OFR2 gives the neutral Cr<sub>i</sub> defect in cubic FrCrN<sub>2</sub> in Fd-3m, no. 227 (supercell of 32 atoms) a density of states within about 0.4 eV of the Fermi level of 0.433 states/eV per atom, a spin polarisation near the Fermi level of -1.87 %, a net spin moment of the cell of 2.925 μB and a largest spin moment on one atom of 3.109 μB.

DFT (PBEsol) gives the neutral Va<sub>Pd</sub> defect (site 2 of 4) in tetragonal Mn<sub>2</sub>Pd<sub>9</sub>Al in P4/mmm, no. 123 (supercell of 48 atoms) a density of states within about 0.4 eV of the Fermi level of 0.847 states/eV per atom, a spin polarisation near the Fermi level of 9.30 %, a net spin moment of the cell of 33.91 μB and a largest spin moment on one atom of 3.889 μB.

DFT (r2SCAN) gives the Ni<sub>Pd</sub> defect in padmaite (PdBiSe) (1 out of 8) a density of states within about 0.4 eV of the Fermi level of 0.410 states/eV per atom.

HSE06+D3(BJ) predicts that the neutral Va<sub>Ta</sub> defect in trigonal TaPt<sub>2</sub>S<sub>3</sub>Se<sub>3</sub> in P3m1, no. 156 (supercell of 36 atoms) has a density of states within about 0.4 eV of the Fermi level of 0.188 states/eV per atom.

mBEEF gives orthorhombic Cr<sub>4</sub>FeAl<sub>6</sub> in Immm, no. 71 (remark: not the ground state) a density of states within about 0.4 eV of the Fermi level of 0.407 states/eV per atom, a spin polarisation near the Fermi level of -14.86 % and a largest spin moment on one atom of 3.125 μB.

DFT (PBEsol) gives orthorhombic Ca<sub>2</sub>Pt<sub>3</sub>PdSi<sub>4</sub> in C222, no. 21 a density of states within about 0.4 eV of the Fermi level of 0.419 states/eV per atom.

hybrid DFT (HSE06) predicts that a neutral V vacancy in VNbCSn in P-6m2 (32-atom cell) has a density of states within about 0.4 eV of the Fermi level of 0.444 states/eV per atom.

rev-vdW-DF2 predicts that rhombohedral Ta<sub>4</sub>Nb<sub>2</sub>VC<sub>7</sub> in R3m, no. 160 has a density of states within about 0.4 eV of the Fermi level of 0.382 states/eV per atom.

r2SCAN+SOC gives WRu3Si2 in P4/mmm a density of states within about 0.4 eV of the Fermi level of 0.376 states/eV per atom.

DFT (PBEsol) gives the neutral H<sub>i</sub> defect in orthorhombic ordered CaGa<sub>0.5</sub>Al<sub>0.5</sub> in Cmcm, no. 63 (supercell of 32 atoms) a density of states within about 0.4 eV of the Fermi level of 0.587 states/eV per atom.

DFT (LDA) predicts that monoclinic In<sub>5</sub>GaAs<sub>2</sub>Sb<sub>4</sub> in Pm, no. 6 has a density of states within about 0.4 eV of the Fermi level of 0.492 states/eV per atom.

DFT (PBEsol) predicts that the Fe<sub>Ni</sub> defect in cubic TaNi<sub>4</sub>Cu in F-43m, no. 216 (1 out of 16) has a density of states within about 0.4 eV of the Fermi level of 0.756 states/eV per atom, a spin polarisation near the Fermi level of -7.02 %, a net spin moment of the cell of 1.372 μB and a largest spin moment on one atom of 1.291 μB.

DFT (PBEsol) gives monoclinic Zr<sub>2</sub>PtSi<sub>2</sub> in C2/m, no. 12 (remark: doubtful: it relaxed to a cell whose proportions differ from the given one's by over 8%) a density of states within about 0.4 eV of the Fermi level of 0.545 states/eV per atom.

DFT (PBEsol) gives MoRuGe4 in P21/m a density of states within about 0.4 eV of the Fermi level of 0.434 states/eV per atom.

mBEEF predicts that cubic CoMgIn<sub>3</sub> in Pm-3m, no. 221 has a density of states within about 0.4 eV of the Fermi level of 0.458 states/eV per atom.

DFT (PBEsol) predicts that the neutral Va<sub>P</sub> defect (next to 6 Ir and 3 Mg) in trigonal MgIrP in P31m, no. 157 (supercell of 27 atoms) has a density of states within about 0.4 eV of the Fermi level of 0.264 states/eV per atom.

DFT (PBEsol) predicts that a neutral F vacancy in KCuF3 in Pm-3m (40-atom cell) has a density of states within about 0.4 eV of the Fermi level of 0.338 states/eV per atom.

hybrid DFT (HSE06) predicts that rhombohedral ZrP in R3m, no. 160 has a density of states within about 0.4 eV of the Fermi level of 0.197 states/eV per atom.

HSE12 predicts that Ru2Al3 in I4/mmm has a density of states within about 0.4 eV of the Fermi level of 0.172 states/eV per atom.

rMS-RPBEl gives the neutral Ag<sub>Sc</sub> defect in tetragonal ScHfAg<sub>4</sub> in P4/mmm, no. 123 (supercell of 24 atoms) a density of states within about 0.4 eV of the Fermi level of 0.472 states/eV per atom.

hybrid DFT (HSE06) gives S substituting for N (site 1 of 2) in Ga5AlN2As4 in Cm (1 in 6) a density of states within about 0.4 eV of the Fermi level of 0.096 states/eV per atom.

r2SCAN-L predicts that the As<sub>Ge</sub> defect in tetragonal FrAlGe in P4/nmm, no. 129 (1 out of 8) has a density of states within about 0.4 eV of the Fermi level of 0.140 states/eV per atom.

MGGAC predicts that the Fe<sub>Ru</sub> defect (site 3 of 6) in tetragonal Ru<sub>6</sub>NiCu<sub>2</sub>Al<sub>5</sub> in P4mm, no. 99 (16.7% Fe doping) (remark: doubtful: the cells may be in different spin or electronic states, so their differences needn't come from the stated change) has a density of states within about 0.4 eV of the Fermi level of 0.674 states/eV per atom and a net spin moment of the cell of 5.233 μB.

hybrid DFT (HSE06) predicts that Si_C in Al2 C1 Mn2 Y1 in P4/mmm (1 out of 4) has a density of states within about 0.4 eV of the Fermi level of 0.331 states/eV per atom, a spin polarisation near the Fermi level of -0.20 %, a net spin moment of the cell of 23.36 μB and a largest spin moment on one atom of 3.473 μB.